We ran a mean-field microkinetic model on optB88-vdW//rev-vdW-DF2 (worse than guessing on published processes) on AB-type thermal ALD of Ru on Ru(0001) (A = Ru(CO)5, B = 1,3-cyclohexadiene) (doses: 10 Pa for 2 s then 100 Pa for 10 s, with 5 s purges, chd: 1,3-cyclohexadiene) (remark: this model missed its lab check; the model has no sink for the precursor's carbon, so any that stays limits growth; unlimited, CVD-like growth from an endless supply of gas, with solid C favoured) and found that its net Ru growth per cycle (100 °C) is 3.0 atoms/nm², its net Ru growth per cycle (200 °C) is 790 atoms/nm² and its net Ru growth per cycle (300 °C) is 14000 atoms/nm².